Formula & Space group & System & Functional & Remark & Substitution energy [eV] \\
\hline
W$_{2}$B & #140 & P at the B position, 1 out of 8 & r2SCAN+SOC & - & 0.97 \\
Cu$_{2}$HgGeSSe$_{3}$ & #8 & Pt at the Cu position, 1 out of 8 & optB88-vdW & doubtful: it includes the strain energy of another functional's geometry & 1.33 \\